Calculated properties

| crystal | symmetry | theory | result |
|---|---|---|---|
| ScZrS3 | P-6c2 | r²SCAN | number of electrons in occupied 3d states per Sc atom 1.7; number of electrons in occupied 4d states per Zr atom 2.7; number of electrons in occupied 3p states per S atom 4.7; centroid of the occupied S 3p PDOS (EF = 0) -4.09 eV |
| V4O5F7 | No. 1 | HSE | calculated min. direct gap 2.69 eV |